Within DFT-PBEsol, MnNi2(001) surface in I41/amd (t_film = 5.4 Å) is found to have a surface energy σ of 2.49 J/m².

Sc3PdNi2(101) surface in P4/mmm (t_film = 12.0 Å) was studied in DFT (r2SCAN), where its surface energy σ equals 1.84 J/m².

Within PBEsol+DMFT, neutral antisite cobalt on the yttrium sublattice (Co_Y) (next to 8 Ni) in Y3CoNi2 in P4/mmm (simulation box of 24 atoms) is found to have a maximum dynamically screened moment of a d shell in the paramagnetic state of 0.912 μB and a maximum instantaneous local moment of a d shell of 1.637 μB.

A magnesium atom occupying a palladium lattice site (Mg_Pd) in beta-PdCu (25% Mg substitution) was studied in DFT (r2SCAN), where its lattice parameter a equals 2.993 Å, its mean dopant-site bond length (CN = 8) equals 2.592 Å and its relative change in mean atomic volume equals 1.351 %.

The (10-10) surface of BaIrO3 in P63mc (9.9 Å film) was studied in DFT (r2SCAN), where its E_vac − E_F equals 2.92 eV.

V5W3Pd4 in I4mm was studied in DFT (r2SCAN), where its formation energy per atom equals -0.04 eV atom⁻¹.

A neutral native germanium interstitial (Ge_i) in ordered Si0.5Ge0.4Sn0.1 in Cm (simulation box of 30 atoms) was studied in DFT (r2SCAN), where its calculated largest gap near E_F equals 0.305 eV and its calculated highest occupied to lowest unoccupied eigenvalue gap equals 0.000 eV.

Within vdW-DF3-opt1, TiCo(001) surface in Cmcm (t_film = 7.9 Å) is found to have a density of states within about 0.2 eV of the Fermi energy of 0.895 states/eV per atom.

InSb2O4Br in P4/mmm was studied in rMS-RPBEl, where its calculated bandgap equals 1.05 eV.

A (110) thin film of MgY2Sc (≈7 Å thick, Mg → Cd substitution at the outermost Mg sites) was studied in DFT-PBEsol, where its E_vac − E_F equals 3.09 eV.

Within DFT (r2SCAN), La2Ir2Ni(100) surface in Immm (t_film = 8.5 Å) is found to have a mean nearest-neighbour distance of 2.603 Å, a height difference between the highest and lowest nuclei in the film of 6.893 Å and a minimum distance between any two atoms of 2.375 Å.

Within DFT (r2SCAN), a rubidium atom occupying a barium lattice site (Rb_Ba) (site 1 of 2) in Ba4GaTaO8 in Cmmm (25% Rb substitution) is found to have a total spin moment m_s of the cell of 1 μB and a maximum spin magnetic moment on a single atom of 0.524 μB.

NbAu2Ag(110) surface in P4/mmm (t_film = 4.1 Å) was studied in PET-OMat-S (machine-learned potential), where its surface energy σ equals 1.28 J/m².

Within hybrid DFT (HSE06), ZrCo3Ni3Ge6 in P31m is found to have a density of states within about 0.4 eV of the Fermi energy of 0.327 states/eV per atom.

Within DFT (r2SCAN), NiPtPd4Tl2 in Cmmm is found to have a density of states within about 0.4 eV of the Fermi energy of 0.692 states/eV per atom, a spin polarization ratio near the Fermi energy of -41.96 %, a maximum spin magnetic moment on a single atom of 0.892 μB and a ΔE_mix vs. P4/mmm PtPd2Tl and P4/mmm NiPd2Tl of -5.12 meV/atom.

Within DFT-PBEsol, Ag3Te(100) surface in I4/mmm (t_film = 4.3 Å) is found to have a surface energy σ of 0.67 J/m².

Within HSE12+SOC, CsPdO6I in P312 is found to have a conduction-band effective mass of 1.93 mₑ.

C substituting for N in Co4N in Pm-3m (1 in 8) was studied in DFT (r2SCAN), where its density of states within about 0.4 eV of the Fermi energy equals 0.888 states/eV per atom, its spin polarization ratio near the Fermi energy equals -75.79 %, its total spin moment m_s of the cell equals 54.39 μB and its maximum spin magnetic moment on a single atom equals 2.115 μB.

Neutral antisite magnesium on the zinc sublattice (Mg_Zn) in MgScAu4Zn2 in R-3m (32-atom cell, chemical potentials of the pure elements) was studied in OFR2 (remark: doubtful: it includes the strain energy of another functional's geometry), where its energy of formation equals -0.64 eV.

Neutral antisite indium on the manganese sublattice (In_Mn) in V6MnIn in Pm-3 (simulation box of 32 atoms) was studied in DFT (r2SCAN), where its density of states within about 0.4 eV of the Fermi energy equals 0.986 states/eV per atom.

Within DFT (r2SCAN), a platinum atom occupying a cobalt lattice site (Pt_Co) in Ta2CoSi2 in C2/m (1 out of 6) is found to have a density of states within about 0.4 eV of the Fermi energy of 0.443 states/eV per atom.

Within AM05, a silver atom occupying an iridium lattice site (Ag_Ir) (next to 4 Ir and 4 Ni) in La2Ir5Ni5 in Pmmm (20% Ag substitution) is found to have a density of states within about 0.4 eV of the Fermi energy of 1.044 states/eV per atom.

Within DFT-PBEsol, Nb2RuAl3(10-10) surface in P63/mmc (t_film = 13.4 Å) is found to have an E_vac − E_F of 4.10 eV.

Within DFT (r2SCAN), IrCoGa2 in P4/mmm is found to have a calculated bandgap of 0.00 eV.

Within optB88-vdW, CaCu3(11-20) surface in R-3m (t_film = 8.2 Å) (remark: doubtful) is found to have a density of states within about 0.2 eV of the Fermi energy of 0.463 states/eV per atom.

Within hybrid DFT (HSE06), CuInTe2(100) surface in Pmn21 (t_film = 8.8 Å) (remark: doubtful: it includes the strain energy of another functional's geometry) is found to have a surface energy σ of 0.25 J/m².

Within DFT (r2SCAN), a tin atom occupying a gallium lattice site (Sn_Ga) in Pt2Ga2Al in P-3m1 (1 out of 18) is found to have a density of states within about 0.4 eV of the Fermi energy of 0.183 states/eV per atom.

Within hybrid DFT (HSE06), a neutral native copper interstitial (Cu_i) in NiAg2CuO4 in P2/m (simulation box of 32 atoms) is found to have a density of states within about 0.4 eV of the Fermi energy of 0.080 states/eV per atom, a spin polarization ratio near the Fermi energy of 87.22 %, a total spin moment m_s of the cell of 9 μB and a maximum spin magnetic moment on a single atom of 1.067 μB.

Co substituting for Au in CaYAuSeTe2 in Cmcm (1 in 6) was studied in hybrid DFT (HSE06), where its calculated largest gap near E_F equals 1.222 eV, its calculated highest occupied to lowest unoccupied eigenvalue gap equals 1.222 eV, its total spin moment m_s of the cell equals 2 μB and its maximum spin magnetic moment on a single atom equals 1.923 μB.

Fe3CoPt4 in P4/mmm was studied in PBEsol+DMFT, where its maximum dynamically screened moment of a d shell in the paramagnetic state equals 2.679 μB and its maximum instantaneous local moment of a d shell equals 2.884 μB.

Ca6SO2Cl6 in P-31m was studied in PBEsol+D3, where its formation energy per atom equals -2.69 eV atom⁻¹.

Within DFT (LDA), ZrCoSi(001) surface in Pnma (t_film = 10.6 Å) (remark: doubtful: it includes the strain energy of another functional's geometry) is found to have a surface energy σ of 2.86 J/m².